First-principles data

| formula | symmetry | functional | remark | result |
|---|---|---|---|---|
| rhombohedral Mg4Pt2Cu | R-3m | r2SCAN | metallic, and in good metals electrons carry most of the heat | Pugh's ductility index (B/G) 3.05; longitudinal sound velocity 4.13 km s⁻¹; transverse sound velocity 1.97 km s⁻¹; Debye-averaged speed of sound 2.22 km s⁻¹; T_Debye 255 K; amorphous limit of the lattice thermal conductivity 0.67 W/(m K) |
| TiVWMo3 | P21/m | r2SCAN | - | Im ε_inter at ħω = 3 eV 21; Im ε_inter at ħω = 5 eV 18 |
| tetragonal Hf2NbFe | P4/mmm | r2SCAN | - | incompressibility 139 GPa |
| tetragonal Al2CS | I-42d | GW (G0W0 from r2SCAN) | - | calculated min. direct gap 2.97 eV; quasiparticle weight at the valence band maximum 0.78; Z(CBM) 0.82 |
| orthorhombic LaYAlGe | Amm2 | r2SCAN | - | reflectance at 450 nm 47 %; reflectance at 550 nm 44 %; reflectance at 633 nm 45 %; reflectance at 650 nm 46 % |
| monoclinic ethylenediammonium tetrachlorocadmate | P21/c | r2SCAN+SOC | - | energy separation of the spin-split valence bands 0.00 meV; linear-in-k valence-band spin-splitting parameter 0.00 eV Å; spin splitting of the conduction band 0.00 meV; conduction-band spin-splitting coefficient α 0.00 eV Å |
| monoclinic Rb2LaCeSe4 | P2/m | r2SCAN+rVV10 shifted to the HSE06 gap | - | direct absorption onset at α = 1 μm⁻¹ 3.53 eV; calculated absorption onset relative to the band gap 0.51 eV; direct absorption onset at α = 10 μm⁻¹ 4.88 eV; linear absorption coefficient (direct transitions, 589 nm) 0.00 per μm; theoretical maximum power conversion efficiency of a 0.5 μm thick solar cell from direct absorption 2.0 % |
| monoclinic Sr3ZnIrO6 | C2/c | r2SCAN | - | mean local plus induced spin moment per Ir atom 1 Bohr magnetons |
| orthorhombic MgIrCuZn | Pmmm | r2SCAN | - | incompressibility 149 GPa |
| tetragonal SrCo2As2 | I4/mmm | r2SCAN | - | incompressibility 75 GPa |
| hexagonal Sr2CoCuP2 | P-6m2 | r2SCAN | - | Sr 4d contribution to N(EF) in states per eV per Sr atom 0.063; Co 3d contribution to N(EF) in states per eV per Co atom 0.064; Cu 3d contribution to N(EF) in states per eV per Cu atom 0.018; P 3p contribution to N(EF) in states per eV per P atom 0.028 |
| La2PdZn5 | Cmcm | r2SCAN | - | hyperbolic bandwidth 0.00 eV; interband ε2 averaged over 800–2500 nm 56 |
| Zr3Pt2AuAl3 | P-62m | r2SCAN | - | unsigned quadrupole coupling constant (QCC) of Al 3.83 MHz; highest pure quadrupole resonance frequency of aluminum 1.13 MHz |
| triclinic RbK2PuI8 | P-1 | r2SCAN+U | - | density of states at the Fermi level 0.37 per eV per atom |
| cubic YPd4Ag | F-43m | r2SCAN | - | intraband plasma frequency 4.41 eV; rms electron group velocity at EF 4.21 ×10⁵ m/s; ρλ 11.8 ×10⁻¹⁶ Ω m² |
| tetragonal SrZnSbF | P4/nmm | r2SCAN | - | ⟨q_Bader⟩(Sr) 1.61 e; ⟨q_Bader⟩(Zn) 0.36 e; ⟨q_Bader⟩(Sb) -1.08 e; ⟨q_Bader⟩(F) -0.88 e |